With RPBE//r2SCAN+rVV10, we obtain for the removal of one surface atom as CCl4(g) on diamond(111), with one H on each top C atom, after replacing 13.7 H per nm² by Cl (A = 0.88 nm² per surface cell) (remark: not checked against measurements; an upper bound; its electronic state is in doubt; this coverage is unstable against its neighbours, or a lower structure was missed) a removal energy at the easiest site found, with any ligands taken from the surface of -1.50 eV.